acid hydrolysis of the Sn–O bond in the SnO cluster model Sn(OH)-OSnOH by aqueous H3O⁺, with 3 extra water molecules treated explicitly, 1 mol L⁻¹ etchant, via hydrolysis | LC-ωPBE-D3(BJ)/SMD//B3LYP-D4 (remark: this method missed its lab check; includes the metal's uptake of water; the metal may hold too few waters; forms with a further bridge, which can be much lower, were left out) | Gibbs energy of the reactant complex relative to the separated reactants (25 °C): -108.2 kJ/mol | Gibbs energy of the product complex relative to the separated reactants (25 °C): -95.3 kJ/mol
m-ZrO2, Y_Zr–F_O complex, charge +1, spin 1/2, on the O site with 3 Zr at a mean 2.09 Å, about C1 symmetry, nucleus: Zr with 7 O at 2.05 to 2.28 Å, 2.18 Å from the atom with the most spin | HSE06 (remark: the isotropic part is numerically unsure by about 3 MHz; the isotropic part lacks core polarization) | isotropic ⁹¹Zr hyperfine coupling a: 10.4 MHz